Calculated properties

| Formula | Symmetry | System | Theory | Remark | Result |
|---|---|---|---|---|---|
| monoclinic HfO₂ | P2₁/c | silicon atom occupying a hafnium lattice site adjacent to a silicon atom occupying a hafnium lattice site, charge -1, spin 1/2, about C1 symmetry, nucleus: Si with 4 O at 1.66 to 1.72 Å, part of the defect, 3.97 Å from the atom with the most spin | DD-PBE0 on HSE06 geometries | this charge is never the stable one | net unpaired spin inside the atomic Voronoi polyhedron 0.002 electrons |
| 4H-SiC | P63mc | interstitial Ag, 4H polytype, charge 0, spin 1/2, about Cs symmetry, nucleus: Ag with 5 C at 2.00 to 2.44 Å and 5 Si at 2.15 to 2.46 Å, part of the defect, 2.15 Å from the atom with the most spin | r²SCAN on HSE06 geometries | this charge is never the stable one | net unpaired spin inside the atomic Voronoi polyhedron 0.015 electrons |
| diamond cubic Si | Fd-3m | Ag on Si's site next to interstitial H, charge 0, spin 1, about C3v symmetry, nucleus: Si with 1 H at 1.49 Å and 3 Si at 2.33 Å, 4.29 Å from the atom with the most spin | r²SCAN on HSE06 geometries | not fully relaxed | net unpaired spin inside the atomic Voronoi polyhedron 0.006 electrons |
| A-La₂O₃ | - | nitrogen atom occupying an oxygen lattice site adjacent to a silicon atom occupying a lanthanum lattice site, charge +3, spin 1/2, on the O site with 4 La at a mean 2.39 Å, about C1 symmetry, nucleus: La with 7 O at 2.30 to 2.86 Å, 3.63 Å from the atom with the most spin | r²SCAN on HSE06 geometries | - | net unpaired spin inside the atomic Voronoi polyhedron 0.004 electrons |
| zircon-type HfSiO₄ | - | tin atom occupying a hafnium lattice site, charge +1, spin 1/2, about C1 symmetry, nucleus: Sn with 7 O at 2.04 to 2.22 Å, part of the defect, 2.81 Å from the atom with the most spin | HSE06 | - | net unpaired spin inside the atomic Voronoi polyhedron -0.002 electrons; s-orbital spin population in the atom's PAW sphere -0.001 electrons; atomic p spin population ρ_p (PAW sphere) -0.002 electrons |
| ordered Hf₀.₅Zr₀.₅O₂ | Pc | fluorine atom occupying an oxygen lattice site adjacent to a scandium atom occupying a hafnium lattice site, polar orthorhombic phase, Hf and Zr in alternate (001) planes, charge +1, spin 1/2, on the O site with 2 Hf and 1 Zr at a mean 2.11 Å, about C1 symmetry, nucleus: Hf with 7 O at 2.02 to 2.26 Å, 3.18 Å from the atom with the most spin | PBEsol on HSE06 geometries | a lower, rearranged state exists | net unpaired spin inside the atomic Voronoi polyhedron -0.003 electrons |